First-principles data

1. gaseous Te(SH)⁺, triplet, cation of: (sulfanyl)tellurium: ωB97X-D3(BJ) (remark: a ground state's spin is unsure) distance between Te and S 2.290 Å